Computed values

formula & space group & case & functional & calculated direct band gap [eV] & experiment \\
\hline
SiC & P42/mnm & - & PBE0 & 4.589 & SiC (3C, F-43m): smallest direct gap 6.0 eV (298 K) \\
Zn$_{3}$NCl$_{2}$I & No. 6 & - & HSE06 hybrid DFT & 2.596 & - \\
2-MnP$_{4}$ & No. 2 & (010) biaxial strain, ε = +1% & DD-RSH-CAM & 2.116 & unstrained MnP4 (monoclinic 8-layer (8L), C2/c): band gap 0.28 eV (single crystal, thermal gap, twice the resistivity activation energy, resistivity vs temperature) \\
magnesium cadmium mercury selenide (MgCd$_{4}$Hg$_{3}$Se$_{8}$) & No. 156 & using the MgCd$_{4}$Hg$_{3}$S$_{8}$ cell parameters & HSE06 hybrid DFT & 0.997 & - \\